DFT results

At the r²SCAN level, a (201)-oriented B20 PtAl surface shows an E_surf of 1.88 J/m².
According to r²SCAN, a (001)-oriented KB₅C surface (P4mm) (remark: may be polar) has an E_surf of 2.31 J/m².
At the r²SCAN level, the (112̄0) facet of Ca₄Al₆O₁₂(O₂) (R3m) shows an E_surf of 1.30 J/m².
According to r²SCAN, a (210)-oriented ordered Ba₀.₅Sr₀.₅Ge₀.₅Si₁.₅ surface (Pnma) has an E_surf of 0.52 J/m².
At the r²SCAN level, the (10-11) surface of LaBN2 (R-3c) shows an E_surf of 1.23 J/m².
According to r²SCAN, the (010) surface of MnB (Cmcm) has an E_surf of 2.29 J/m².
According to r²SCAN, a (421)-oriented LuSc₂WRu₄ surface (P4/mmm) has an E_surf of 2.46 J/m².
At the r2SCAN+rVV10 level, a (331)-oriented Ba₂Ga₆Sn₉Sb₂ surface (F4̄3m) (remark: may be polar) shows an E_surf of 0.76 J/m².
At the r²SCAN level, a (100)-oriented L12 Fe₃Al surface shows an E_surf of 2.35 J/m².
At the r²SCAN level, a (010)-oriented Rb₃CuSi₄ surface (Pmmn) shows an E_surf of 0.26 J/m².
At the r²SCAN level, a (111)-oriented CaCu₄Zn₅In₂ surface (P4/mbm) shows an E_surf of 1.14 J/m².
At the r2SCAN+rVV10 level, a (201̄)-oriented ZnInGeAs₃ surface (Cm) shows an E_surf of 0.81 J/m².
According to r²SCAN, a (131)-oriented Na₃MgAlSnO₆ surface (C2) has an E_surf of 0.87 J/m².
At the GGA-PBEsol level, a (021)-oriented Y₃AuO₆ surface (Cmmm) shows an E_surf of 0.98 J/m².
At the r2SCAN+rVV10 level, a (110)-oriented Al₁₅GeTe₈S₁₆ surface (Cm) (remark: may be polar) shows an E_surf of 0.65 J/m².
According to r²SCAN, a (010)-oriented CsSrBr₃ surface (Pnma) has an E_surf of 0.20 J/m².
At the r²SCAN level, a (221̄)-oriented Mg₁₁BeSnSi₁₁As₂₄ surface (P1) (remark: may be polar) shows an E_surf of 0.75 J/m².
According to r²SCAN, a (101̄1)-oriented Pt₂Ge surface (P6₃/mmc) (remark: perhaps lowered by a distortion) has an E_surf of 1.25 J/m².
According to r²SCAN, a (100)-oriented AgBO₂ surface (Cc) has an E_surf of 0.41 J/m².
At the r²SCAN level, a (001)-oriented Mg₁₅BeO₁₆ surface (P4₂/mmc) (remark: perhaps lowered by a distortion) shows an E_surf of 1.03 J/m².
At the r²SCAN level, a (301)-oriented CaLuAlO₄ surface (Pnma) shows an E_surf of 1.31 J/m².
At the GGA-PBEsol level, the (210) surface of Zr4ON3 (Pm-3m) shows an E_surf of 2.20 J/m².
According to r²SCAN, a (110)-oriented Mo₃Ir surface (Pm3̄n) has an E_surf of 3.05 J/m².
According to r²SCAN, the (111) surface of NbCoSn (F-43m) (no spin) (remark: may be polar) has an E_surf of 2.17 J/m².
According to r²SCAN, the (113) surface of NbNi6Al (P4/mmm) (no spin) has an E_surf of 2.55 J/m².
At the r²SCAN level, a (311)-oriented ordered Sn₀.₀₂₅Ge₀.₆₂₅Si₀.₃₅ surface (P4̄) (remark: may be polar) shows an E_surf of 1.33 J/m².
According to r²SCAN, a (100)-oriented B₂O₃ surface (Pbcn) has an E_surf of 0.76 J/m². In the lab, B2O3 (phase not stated) shows a mean surface energy of 0.096 J/m² (solid).
According to r²SCAN, a (101)-oriented V₇Mn₆Fe₂ surface (I4/mmm) has an E_surf of 2.39 J/m².
According to r²SCAN, a (210)-oriented antiperovskite La₃SnC surface (remark: perhaps lowered by a distortion) has an E_surf of 0.92 J/m².
According to GGA-PBEsol, a (010)-oriented Ti₂NbN₄ surface (Cmmm) has an E_surf of 0.96 J/m².
According to LDA, a (101̄4)-oriented ErNiAl₄Ge₂ surface (R3̄m) (spin-unpolarized) has an E_surf of 1.15 J/m².
At the r²SCAN level, a (100)-oriented CsRbCuAs surface (Pmn2₁) shows an E_surf of 0.15 J/m².